Ni21B6Sb2 (Fm-3m) by DFT-PBE => largest on-site spin moment 0.010 μ_B
BSb (F-43m) by MACE-MPA-0+D3(BJ) (machine-learned potential) => HV (empirical estimate) 8.555 GPa, longitudinal sound speed in the polycrystalline material 5.981 km s⁻¹, polycrystalline shear wave velocity 3.066 km s⁻¹, elastic Debye temperature θD 388.2 K
TiO₂ (titanium(IV) oxide) (P4₂/nmc, No. 137), on the lattice of ZrO2 by WC => theoretical band gap 1.7 eV; vs expt.: TiO2 (TiO2(B)): band gap = 3.0 eV (n-type)
YScO₃ (yttrium orthoscandate) (I4/mcm, No. 140) by DFT-PBEsol => theoretical band gap 2.9 eV; vs expt.: YScO3 (phase not stated): band gap = 5.8 eV (film, co-sputtered on Ge)
LaNi2GaSi (I4mm) by PET-OMat-S (machine-learned potential) => cell volume per atom 17 Å³/atom
cubic BaSnO3 (Pm-3m) by optB88-vdW (remark: doubtful: the gap is so narrow that the bands may be crossed or inverted) => theoretical band gap 0.1 eV; vs expt.: band gap = 3.1 eV (perovskite)
GeSiN2O (Cm) by DFT-PBEsol (remark: without LO-TO splitting) => highest optical phonon frequency at Γ 930 cm-1
SnZrS₂Te₂, free-standing 2D crystal, +0.75% biaxial strain in its plane by WC (remark: doubtful) => vacuum work function 5.0 eV
ordered AlP₀.₅Sb₀.₅ (P3m1, No. 156), -3% uniaxial strain along [11-20] by DFT-PBEsol => energy relative to the unstrained structure 7.017 meV per atom, longitudinal stress in uniaxial tension (+) or compression (−) -3.074 GPa
copper cadmium nitride (Cu₂Cd₂N) (P4/mmm, No. 123) by PBEsol+D3(BJ) => DOS near EF (about ±0.2 eV) 0.369 states/eV per atom
AuBiSe2 (P3m1) by HSE06+D3(BJ) => theoretical band gap 0.0 eV
scandium niobium chloride (ScNbCl₈) (P2, No. 3) by PBE+D3(BJ) => lowest zone-center optical phonon frequency (negative if imaginary) 42.81 cm-1